Calculated properties

r2SCAN+rVV10 run on amorphous SiO2 surface with 4.1 OH groups per nm², band of the bend of OH bonded to Si (mixed with the motion of the slab's own bonds; Si-O stretch of OH bonded to Si; one mode per cell) at the reacting site after the step O-H* + SiH2I2 → O-SiH2I* + HI, 1.5 nm² cell (remark: one small patch, and a learned potential made the glass; the product may have lower forms) finished: relative contribution of the named vibration to the band = 50 %